Simulation summary

monoclinic AsP (space group No. 10) by rVV10 -> mean layer spacing 3.784 Å
orthorhombic CuV₃ (space group No. 65), (1 0 0)-oriented surface, 9.2 Å thick layer by HISS (remark: doubtful: it includes the strain energy of another functional's geometry) -> γ_surf 2.51 J m-2